Computed values

Crystal & Symmetry & Method & Result \\
\hline
orthorhombic Br3LiSn & Cmc21 & r²SCAN+rVV10 & electron effective mass along a 0.32 mₑ; electron effective mass along the b axis 2.6 mₑ; effective mass of electrons along the crystallographic c axis 7.2 mₑ \\
GeO2 & I-42d & r²SCAN & electron mass m* in the basal (ab) plane 0.52 mₑ; effective mass of electrons along the crystallographic c axis 0.46 mₑ \\
PbInBrF2 & P21/m & r²SCAN+rVV10 & electron effective mass along the b axis 0.73 mₑ; electron effective mass along [101] 0.98 mₑ; effective electron mass at 10° to the [10−1] direction 1.3 mₑ \\
monoclinic F6HoKRb2 & P21/c & r²SCAN & electron effective mass at 8° from the normal to the ab plane 0.53 mₑ; electron effective mass perpendicular to that direction 0.54 mₑ \\
monoclinic F5KW & C2/c & r²SCAN+U & electron effective mass along a 31 mₑ; electron effective mass along the b axis 36 mₑ \\
K2InMoF6 & Pmmn & r²SCAN+U & electron effective mass along a 0.71 mₑ; effective mass of electrons along the crystallographic c axis 1.7 mₑ; electron effective mass along the b axis 9.1 mₑ \\
monoclinic Cl8NaPb2Tl & P2/m & r²SCAN+rVV10 & effective electron mass at 15° to the [101] direction 1.2 mₑ; effective electron mass at 18° to the [10−1] direction 1.6 mₑ; electron effective mass along the b axis 4.8 mₑ \\
triclinic Br4NaSe & P-1 & r²SCAN+rVV10 & effective electron mass at 5° to the a direction 0.25 mₑ; effective electron mass along a direction 9° from [010] 1.6 mₑ; electron effective mass at 5° from the normal to the ab plane 4.0 mₑ \\
monoclinic Ba2GeHLi & P21/m & r²SCAN+rVV10 & electron effective mass at 15° from the normal to the ab plane 0.31 mₑ; electron effective mass along the b axis 0.72 mₑ; effective electron mass at 15° to the a direction 5.2 mₑ \\
monoclinic Cl6Na2Ru & P21/c & r²SCAN & electron effective mass at 6° from the normal to the ab plane 18 mₑ; effective electron mass at 6° to the a direction 27 mₑ \\
triclinic Mn3Ni2O24P6Sb & P1 & r²SCAN+U & effective electron mass at 15° to the [10−1] direction 1.8 mₑ; effective electron mass at 16° to the [101] direction 2.5 mₑ; electron effective mass at 3° from the normal to the ac plane 8.0 mₑ \\
trigonal Cl8CsIn3 & P-3m1 & r²SCAN+rVV10 & electron mass m* in the basal (ab) plane 0.42 mₑ; effective mass of electrons along the crystallographic c axis 1.0 mₑ \\